Calculated properties

Within EV93, FeZn6 (Fm-3m, No. 225) (+3% biaxial strain in the (111) plane, other dimensions held) is found to have an electronic DOS in a window of about ±0.2 eV centered on the Fermi energy of 0.257 states/eV per atom and a spin polarization near the Fermi level of 46.31 %.
La3Pt2CuIn3 (P-62m) (+3% shear strain between [0001] and [1-100]) was studied in GAM, where its electronic DOS in a window of about ±0.2 eV centered on the Fermi energy equals 0.637 states/eV per atom, its strain energy Es equals -14.23 meV per atom and its stress in shear equals 1.559 GPa.
P2Se (P-3m1, No. 164) was studied in r²SCAN+rVV10, where its electronic DOS in a window of about ±0.2 eV centered on the Fermi energy equals 0.074 states/eV per atom.
Y2Ag (P-62m, No. 189) (at 4 GPa) was studied in SCAN+rVV10, where its electronic DOS in a window of about ±0.2 eV centered on the Fermi energy equals 0.610 states/eV per atom.
Fe5Co2Pt (F222) (on the lattice of Fe5Co2Ni) was studied in r²SCAN, where its electronic DOS in a window of about ±0.2 eV centered on the Fermi energy equals 0.709 states/eV per atom, its spin polarization near the Fermi level equals -66.28 % and its max. atomic spin moment ms equals 2.831 μ_B.
Within rev-vdW-DF2, WTiS2Se2 (P3m1) is found to have an electronic DOS in a window of about ±0.2 eV centered on the Fermi energy of 0.324 states/eV per atom.
Within DFT-LDA, CePt (Pm-3m, No. 221) is found to have an electronic DOS in a window of about ±0.2 eV centered on the Fermi energy of 3.197 states/eV per atom, a mean magnitude of the group velocity on the Fermi surface of 1.812 10⁵ m/s, a spin polarization near the Fermi level of 47.72 % and a max. atomic spin moment ms of 0.544 μ_B.
Hf4NbN4 (I4/m) (at 20 GPa) was studied in GGA-PBEsol, where its electronic DOS in a window of about ±0.2 eV centered on the Fermi energy equals 0.305 states/eV per atom.
RaNi2Bi2 (I4/mmm, No. 139) was studied in GGA-PBEsol, where its electronic DOS in a window of about ±0.2 eV centered on the Fermi energy equals 0.649 states/eV per atom.
TiTe3Se (Ama2, No. 40) (on the lattice of HfTe3Se) was studied in mTASK, where its electronic DOS in a window of about ±0.2 eV centered on the Fermi energy equals 0.110 states/eV per atom.
Zr2WC2 (P4/mbm) was studied in HSE, where its electronic DOS in a window of about ±0.2 eV centered on the Fermi energy equals 0.193 states/eV per atom, its VRH shear modulus G equals 143.2 GPa, its VRH Young's modulus equals 358.2 GPa, its elastic tensor component C11 equals 454.0 GPa, its elastic tensor component C12 equals 154.2 GPa and its elastic tensor component C13 equals 125.4 GPa.
Within GGA-PBEsol, Ti4CoAl3 (Cm, No. 8) (+1% biaxial strain in the (001) plane, other dimensions held) is found to have an electronic DOS in a window of about ±0.2 eV centered on the Fermi energy of 0.955 states/eV per atom, a strain energy Es of 2.588 meV per atom and an average in-plane stress (tensile positive) of 2.693 GPa.